According to r²SCAN, Rb2ThPbS4 (P2/m) has a unit cell dimension a of 7.444 Å, a unit cell dimension b of 4.274 Å, a unit-cell edge length c of 8.004 Å and a conventional-cell β of 107.6 °.